Simulation summary

With r2SCAN meta-GGA, we obtain for Nd2MgIrO6 (P21/c) a mean Bader charge on neodymium atoms of 2.21 e, a mean Bader charge on magnesium atoms of 1.76 e, a mean Bader charge on iridium atoms of 1.69 e and a mean Bader charge on oxygen atoms of -1.31 e.
With r2SCAN meta-GGA, we obtain for barium aluminum germanide (Ba₄AlGe₃) (Pmm2) a mean Bader charge on barium atoms of 1.13 e, a mean Bader charge on aluminum atoms of -0.18 e and a mean Bader charge on germanium atoms of -1.44 e.